DFT results

According to DFT-PBE, rock-salt tin selenide (space group #225) (remark: doubtful: it includes the strain energy of another functional's geometry) has a total-energy difference E − E_Cmcm of -12.05 meV per atom.

According to DFT-PBE, tetragonal calcium titanate perovskite has a total-energy difference E − E_Cmcm of 6.70 meV per atom.

At the GFN1-xTB (tight binding) level, rock-salt lead selenide (initial structure: rock salt) shows a total-energy difference E − E_Cmcm of 12.32 meV per atom.

According to DFT-PBEsol, AgNbO3 (space group P4/mbm) has a total-energy difference E − E_Cmcm of 3.60 meV per atom.

According to DFT (LDA), rock-salt germanium monosulfide has a total-energy difference E − E_Cmcm of -8.99 meV per atom.

At the MACE-MPA-0 (machine-learned potential) level, tetragonal sodium niobate (space group #127) shows a total-energy difference E − E_Cmcm of 4.55 meV per atom.

At the DFT-r2SCAN level, rock-salt SnTe (space group Fm-3m) (remark: doubtful: it includes the strain energy of another functional's geometry) shows a total-energy difference E − E_Cmcm of -31.04 meV per atom.

According to DFT-r2SCAN, cubic strontium hafnate (space group #221) (remark: doubtful: it includes the strain energy of another functional's geometry) has a total-energy difference E − E_Cmcm of 25.50 meV per atom.

At the PET-OMAD-S (machine-learned potential) level, orthorhombic molybdenum trioxide (remark: doubtful: it includes the strain energy of another functional's geometry) shows a total-energy difference E − E_Cmcm of -8.84 meV per atom.

According to PBE+D3, sodium cuprate(III) (space group #123) (remark: doubtful: it includes the strain energy of another functional's geometry) has a total-energy difference E − E_Cmcm of 215.9 meV per atom.

At the DFT (LDA) level, indium(I) iodide (space group #216) (remark: doubtful: it includes the strain energy of another functional's geometry) shows a total-energy difference E − E_Cmcm of 264.3 meV per atom.

At the revPBE level, MgTi2O5 (space group Cmc21) (remark: doubtful: it includes the strain energy of another functional's geometry) shows a total-energy difference E − E_Cmcm of 22.01 meV per atom.